DFT results

monoclinic TaVP2 [C2, monoclinic], Fe_V (site 2 of 2), 11.1% Fe doping by GGA-PBEsol (remark: doubtful: the moment doesn't fit the electron count, so bands are partly filled on this k-mesh) -> total spin moment per cell 1.36 μB, largest local spin magnetic moment μ_spin 1.058 μB
trigonal In3As2Sb(11-20) slab [P3m1, trigonal], 6.6 Å slab by LDA (remark: doubtful: it includes the strain energy of another functional's geometry) -> surface energy 0.62 J/m^2
trigonal SnMoS2Se2 [P3m1, trigonal], Se_Sn⁰ (next to 6 Se), 36-atom supercell, referenced to the pure elements by LDA (remark: doubtful: it includes the strain energy of another functional's geometry) -> defect formation energy 0.44 eV
trigonal In6PAs5 [P3m1, trigonal], V_As⁰ (site 2 of 5), supercell size: 36 atoms by r²SCAN -> average outward breathing displacement of the defect's nearest neighbours -0.297 Å, maximum host-atom displacement Δr_max 0.343 Å